DFT results

| crystal | space group | method | remark | result |
|---|---|---|---|---|
| lithium metathiogermanate | #36 | r2SCAN meta-GGA | - | energy above the convex hull 0.0 meV per atom; E_coh per atom 3.68 eV/atom; D_calc 2.47 g cm⁻³ |
| Ga₂LaNi | #166 | r2SCAN meta-GGA | - | electron occupation of the 5d subshell per lanthanum atom 2.1; occupied La 5d band centre relative to EF -1.73 eV; electron occupation of the 4f subshell per lanthanum atom 0.1; occupied La 4f band centre relative to EF -1.35 eV; electron occupation of the 3d subshell per nickel atom 8.8; occupied Ni 3d band centre relative to EF -1.74 eV |
| Cl₆NbO₄Pr₃ | #176 | HSE06 hybrid DFT | 4f levels left out | calculated energy band gap 4.48 eV |
| AgKSe₃U | #63 | r2SCAN+rVV10 | - | magnetic polarization J 0.14 T |